Q: What does PBEsol give for Cl replacing Al at the coincidence interface between RuAl(110) and Ti(0001) (1 solute per 1.26 nm², 10:18 surface unit cell match, twist angle 5.3°, Ti strain -2.2% and -4.2%) (remark: the same calculation in r2SCAN missed its lab check; an idealized interface, with no sites tried inside the Ti; the conductor would break within itself first)?
A: The Rice-Wang change in the work of separation per solute atom (negative if embrittling) (solute on the RuAl fracture surface) is -1.87 eV.

Task: estimate the r2SCAN result for C in an interstitial site of the Σ3 (111)[1-10] symmetrical tilt boundary in CsCl-structured NiAl (solute coverage of one atom per 0.57 nm²) (remark: not checked against measurements).
Answer: Rice-Wang change in the work of separation per solute atom (negative if embrittling) (solute at its most stable site on either fracture surface) -0.23 eV, change in the work of separation per area (solute at its most stable site on either fracture surface) -0.06 J/m² and free-surface segregation energy from an interstitial site in bulk NiAl (negative if bound) (solute at its most stable site on either fracture surface) -1.55 eV

Q: What does RPBE give for P at the Cu/TaN coincidence phase boundary, (111) plane of Cu against the N-terminated (0001) plane of WC-type TaN (1 solute per 0.66 nm², 4:3 surface unit cell match, twist angle 30°, TaN strain -0.6% and -0.6%) (remark: the same calculation in r2SCAN missed its lab check; an idealized interface, with no sites tried inside the TaN; the fracture surfaces are metastable)?
A: The Rice-Wang change in the work of separation per solute atom (negative if embrittling) (solute on the Cu fracture surface) is -0.38 eV.

Task: estimate the r2SCAN result for copper at the Σ13 (431)[-111] symmetric tilt boundary of body-centered cubic Mo (solute coverage of one atom per 1.01 nm²) (remark: only its sign was checked against measurements).
Answer: Rice-Wang change in the work of separation per solute atom (negative if embrittling) (solute at its most stable site on either fracture surface) -0.58 eV and change in the work of separation per area (solute at its most stable site on either fracture surface) -0.09 J/m²

Q: What does PBEsol give for N_i at the CoSi2(111)/Ru(0001) CSL interface (Si-terminated CoSi2) (1 solute per 0.86 nm², 7:13 surface unit cell match, twist angle 5.2°, Ru strain 2% and 2%) (remark: the same calculation in r2SCAN missed its lab check; an idealized interface, with no sites tried inside the Ru; the conductor would break within itself first)?
A: The Rice-Wang change in the work of separation per solute atom (negative if embrittling) (solute on the CoSi2 fracture surface) is -0.11 eV.

Q: What does RPBE give for Si substituting for Al at the coincidence interface of RuAl(110) with N-terminated TiN(111) (one solute atom per 1.64 nm², matched at 13:21 surface cells, rotated by 11.3°, TiN strained by 1.7% and -1.2%) (remark: the same calculation in r2SCAN missed its lab check; an idealized interface, with no sites tried inside the TiN)?
A: The Rice-Wang change in the work of separation per solute atom (negative if embrittling) (solute on the RuAl fracture surface) is -0.12 eV.

Q: What does RPBE give for Sn substituting for Si at the (112)[1-10] symmetric tilt grain boundary in C11b MoSi2 (one solute atom per 0.82 nm²) (remark: not checked against measurements)?
A: The Rice-Wang change in the work of separation per solute atom (negative if embrittling) (solute at its most stable site on either fracture surface) is -1.29 eV.

Q: What does PBEsol give for C at the Cu(111)/N-terminated wurtzite AlN(000-1) coincidence interface (1 solute per 0.72 nm², 13:9 surface unit cell match, twist angle 13.9°, AlN strain -2.2% and -2.2%) (remark: the same calculation in r2SCAN missed its lab check; an idealized interface, with no sites tried inside the AlN; the conductor would break within itself first; the fracture surfaces are metastable)?
A: The Rice-Wang change in the work of separation per solute atom (negative if embrittling) (solute on the Cu fracture surface) is -0.91 eV.

Task: estimate the RPBE result for N at the coincidence interface of Ir(111) with Ti(0001) (one solute atom per 1.02 nm², matched at 16:13 surface cells, rotated by 13.9°, Ti strained by 2.7% and 2.7%) (remark: the same calculation in r2SCAN missed its lab check; an idealized interface, with no sites tried inside the Ti; the interface's composition is only metastable; a lower structure may exist; the conductor would break within itself first).
Answer: Rice-Wang change in the work of separation per solute atom (negative if embrittling) (solute on the Ti fracture surface) -1.05 eV

Q: What does PBEsol give for Ru solute atom at a CSL interface of Cu(111) and Ti(0001) (1 solute per 0.66 nm², 4:3 surface unit cell match, twist angle 30°, Ti strain -0.6% and -0.6%) (remark: the same calculation in r2SCAN missed its lab check; an idealized interface, with no sites tried inside the Ti; the conductor would break within itself first)?
A: The Rice-Wang change in the work of separation per solute atom (negative if embrittling) (solute on the Cu fracture surface) is 1.28 eV.

Q: What does RPBE give for substitutional S on Al sites at the (101)[010] symmetric tilt grain boundary of θ-phase CuAl2 (solute coverage of one atom per 0.92 nm²) (remark: not checked against measurements; a lower structure of the clean boundary exists)?
A: The Rice-Wang change in the work of separation per solute atom (negative if embrittling) (solute at its most stable site on either fracture surface) is -0.79 eV.

Q: What does r2SCAN give for Ag at the Cu/α-Al2O3 coincidence phase boundary, (111) plane of Cu against the Al-terminated (0001) plane of α-Al2O3 (1 solute per 0.72 nm², 13:4 surface unit cell match, twist angle 13.9°, Al2O3 strain -4.2% and -4.2%) (remark: this method missed its lab check; an idealized interface, with no sites tried inside the Al2O3; the cell's two interfaces act on each other across the thin layer; the fracture surfaces are metastable)?
A: The Rice-Wang change in the work of separation per solute atom (negative if embrittling) (solute on the Cu fracture surface) is -0.35 eV and the change in the work of separation per area (solute on the Cu fracture surface) is -0.08 J/m².

Q: What does RPBE give for As substituting for Si at the coincidence interface of C54 TiSi2(001) with bcc Ta(110) (one solute atom per 1.18 nm², matched at 6:15 surface cells, rotated by 10.7°, Ta strained by 1.6% and 0.2%, with a the shortest axis and c the longest) (remark: the same calculation in r2SCAN missed its lab check; an idealized interface, with no sites tried inside the Ta; the conductor would break within itself first)?
A: The Rice-Wang change in the work of separation per solute atom (negative if embrittling) (solute on the Ta fracture surface) is -0.87 eV.

Task: estimate the r2SCAN result for interstitial H at the coincidence interface of tetragonal MoSi2(110) with Ti(0001) (one solute atom per 0.71 nm², matched at 4:9 surface cells, rotated by 0.1°, Ti strained by 2.8% and 2.5%) (remark: this method missed its lab check; an idealized interface, with no sites tried inside the Ti; the conductor would break within itself first).
Answer: Rice-Wang change in the work of separation per solute atom (negative if embrittling) (solute on the MoSi2 fracture surface) 0.41 eV and change in the work of separation per area (solute on the MoSi2 fracture surface) 0.09 J/m²

Q: What does PBEsol give for Sc impurity at the (10-11) symmetric tilt boundary with [1-210] tilt axis in hexagonal close-packed Ru (solute coverage of one atom per 0.66 nm²) (remark: only its sign in r2SCAN was checked against measurements)?
A: The Rice-Wang change in the work of separation per solute atom (negative if embrittling) (solute left where the cleavage finds it) is -0.99 eV.

Task: estimate the PBEsol result for Cl-doped Σ3 (112)[1-10] symmetric tilt grain boundary of fcc Rh (solute coverage of one atom per 0.71 nm²) (remark: only its sign in r2SCAN was checked against measurements).
Answer: Rice-Wang change in the work of separation per solute atom (negative if embrittling) (solute at its most stable site on either fracture surface) -4.10 eV

Task: estimate the PBEsol result for Cl at the coincidence interface of Ru(0001) with Al-terminated α-Al2O3(0001) (1 solute per 0.76 nm², 3:1 surface unit cell match, twist angle 30°, Al2O3 strain -1.6% and -1.6%) (remark: the same calculation in r2SCAN missed its lab check; an idealized interface, with no sites tried inside the Al2O3; the cell's two interfaces act on each other across the thin layer; a lower structure may exist).
Answer: Rice-Wang change in the work of separation per solute atom (negative if embrittling) (solute on the Al2O3 fracture surface) -2.33 eV

Q: What does PBEsol give for nitrogen interstitial at the coincident-site interface joining Al3Sc(111) to the Ta-terminated WC-type TaN(0001) face (1 solute per 0.87 nm², 1:4 surface unit cell match, twist angle 0°, TaN strain -1.6% and -1.6%) (remark: the same calculation in r2SCAN missed its lab check; an idealized interface, with no sites tried inside the TaN; the conductor would break within itself first)?
A: The Rice-Wang change in the work of separation per solute atom (negative if embrittling) (solute on the Al3Sc fracture surface) is 0.02 eV.

Q: What does PBEsol give for B substituting for Si at the coincidence interface of tetragonal MoSi2(110) with β-Si3N4(0001) (1 solute per 0.53 nm², 3:1 surface unit cell match, twist angle 29.9°, Si3N4 strain 3.1% and 2.8%) (remark: the same calculation in r2SCAN missed its lab check; an idealized interface, with no sites tried inside the Si3N4; the fracture surfaces are metastable; includes a transfer of charge that parted faces wouldn't have)?
A: The Rice-Wang change in the work of separation per solute atom (negative if embrittling) (solute on the Si3N4 fracture surface) is 1.55 eV.

Task: estimate the r2SCAN result for zinc segregated at the Mo(001)∥TiN(001) coincidence interface (1 solute per 0.79 nm², 8:9 surface unit cell match, twist angle 45°, TiN strain -0.7% and -0.7%) (remark: this method missed its lab check; an idealized interface, with no sites tried inside the TiN).
Answer: Rice-Wang change in the work of separation per solute atom (negative if embrittling) (solute on the TiN fracture surface) 2.53 eV and change in the work of separation per area (solute on the TiN fracture surface) 0.51 J/m²

Q: What does r2SCAN give for Al substituting for Ti at the coincidence interface of C54 TiSi2(001) with Ru(0001) (solute areal density 1/(0.79 nm²), lattice-matched with 1:3 surface cells at a relative rotation of 29.9°, Ru lattice strained 2% and 1.4%, lattice parameters ordered a < b < c) (remark: this method missed its lab check; an idealized interface, with no sites tried inside the Ru; the conductor would break within itself first)?
A: The Rice-Wang change in the work of separation per solute atom (negative if embrittling) (solute on the Ru fracture surface) is -0.52 eV and the change in the work of separation per area (solute on the Ru fracture surface) is -0.11 J/m².

Task: estimate the RPBE result for Si-site B at the commensurate tetragonal WSi2(110)/TiN(111) heterointerface, N-terminated on the TiN side (1 solute per 0.71 nm², 4:9 surface unit cell match, twist angle 0.2°, TiN strain 1.2% and 0.4%) (remark: the same calculation in r2SCAN missed its lab check; an idealized interface, with no sites tried inside the TiN).
Answer: Rice-Wang change in the work of separation per solute atom (negative if embrittling) (solute on the WSi2 fracture surface) 0.36 eV

Q: What does r2SCAN give for Sb-for-Si substitution at the Σ11 (113)[1-10] symmetric tilt grain boundary in cubic fluorite-type CoSi2 (solute coverage of one atom per 0.94 nm²) (remark: not checked against measurements; the host has moments that may be an artifact; the fracture surfaces are metastable)?
A: The Rice-Wang change in the work of separation per solute atom (negative if embrittling) (solute left where the cleavage finds it) is -1.06 eV, the change in the work of separation per area (solute left where the cleavage finds it) is -0.18 J/m² and the free-surface segregation energy from a substitutional site in bulk CoSi2 (negative if bound) (solute left where the cleavage finds it) is -1.68 eV.

Q: What does PBEsol give for Co segregant at the N-terminated Rh(111)/TiN(111) coincidence interface (1 solute per 1.00 nm², 16:13 surface unit cell match, twist angle 13.9°, TiN strain -0.4% and -0.4%) (remark: the same calculation in r2SCAN missed its lab check; an idealized interface, with no sites tried inside the TiN)?
A: The Rice-Wang change in the work of separation per solute atom (negative if embrittling) (solute on the Rh fracture surface) is 0.09 eV.